First-principles data

We ran LDA on the (100) surface of TiO2(B) [C2/m] (17.3 Å film) and found that its average nearest-neighbor distance is 1.830 Å, its film thickness (nucleus to nucleus) is 15.78 Å and its minimum nearest-neighbour distance is 1.724 Å.
We ran PBE+D3(BJ) on a 2D sheet of InSe [#160] (3L) and found that its average nearest-neighbor distance is 2.656 Å, its vertical height h between the lowest and highest atoms is 21.98 Å and its average layer spacing d_avg is 8.305 Å.
When the (100) surface of PbZnPF [P4/nmm] (5.9 Å film) is calculated with PBEsol, the average nearest-neighbor distance is 2.384 Å, the film thickness (nucleus to nucleus) is 4.366 Å and the minimum nearest-neighbour distance is 2.291 Å.
When the (001) facet of MoGe₂ [#62] (4.3-Å-thick slab) is calculated with PBEsol, the average nearest-neighbor distance is 2.523 Å, the film thickness (nucleus to nucleus) is 2.484 Å and the minimum nearest-neighbour distance is 2.520 Å.
When the (112̄0) facet of VGe₂Sb [#160] (5.4-Å-thick slab) is calculated with PBEsol, the average nearest-neighbor distance is 2.510 Å and the film thickness (nucleus to nucleus) is 4.426 Å.
When the (100) surface of AgCuAu2Sn2 [Immm] (8.1 Å film) is calculated with PBE, the average nearest-neighbor distance is 2.725 Å, the film thickness (nucleus to nucleus) is 6.029 Å and the minimum nearest-neighbour distance is 2.660 Å.
When the (010) facet of FeCoNi [#44] (3.5-Å-thick slab) is calculated with LDA, the average nearest-neighbor distance is 2.351 Å, the film thickness (nucleus to nucleus) is 1.638 Å and the minimum nearest-neighbour distance is 2.348 Å.
When a 2D sheet of ordered WS₀.₅Se₁.₅ [#31] (1L) is calculated with r2SCAN+D3(BJ), the average nearest-neighbor distance is 2.468 Å, the vertical height h between the lowest and highest atoms is 3.384 Å, the lattice parameter a is 3.269 Å and the b-axis length is 5.658 Å.
We ran PBEsol on WO3 [P4/nmm] (remark: doubtful) and found that its average nearest-neighbor distance is 1.822 Å.
When a (001) film of In (about 11 Å thick, with Cu for the outermost In) is calculated with PBEsol, the average nearest-neighbor distance is 2.707 Å and the first-neighbor distance from a substitutional site to the film's host atoms is 2.574 Å.
When the (110) facet of GaSb (8.6-Å-thick slab) is calculated with PBEsol, the average nearest-neighbor distance is 2.639 Å, the film thickness (nucleus to nucleus) is 7.082 Å and the minimum nearest-neighbour distance is 2.627 Å.
When the (112̄0) facet of NiTeSe [#156] (3.7-Å-thick slab) is calculated with PBEsol, the average nearest-neighbor distance is 2.342 Å, the film thickness (nucleus to nucleus) is 2.244 Å and the minimum nearest-neighbour distance is 2.320 Å.
We ran PBEsol on the (110) facet of Rh₂CdSn [#225] (9.0-Å-thick slab) and found that its average nearest-neighbor distance is 2.702 Å, its film thickness (nucleus to nucleus) is 7.304 Å and its minimum nearest-neighbour distance is 2.654 Å.
We ran PBEsol on the (110) facet of chalcopyrite MgSiN₂ (4.9-Å-thick slab) and found that its average nearest-neighbor distance is 1.767 Å, its film thickness (nucleus to nucleus) is 3.618 Å and its minimum nearest-neighbour distance is 1.643 Å.
We ran PBEsol on the (100) facet of WCoSi [#62] (9.0-Å-thick slab) and found that its average nearest-neighbor distance is 2.327 Å, its film thickness (nucleus to nucleus) is 8.698 Å and its minimum nearest-neighbour distance is 2.206 Å.
We ran PBE on the (101̄0) facet of TaSiC₂ [#186] (8.4-Å-thick slab) and found that its average nearest-neighbor distance is 1.920 Å, its film thickness (nucleus to nucleus) is 7.615 Å and its minimum nearest-neighbour distance is 1.805 Å.